Simulation summary

1. BaVO2H (P4/mmm): SOGGA heat of formation -2.00 eV atom⁻¹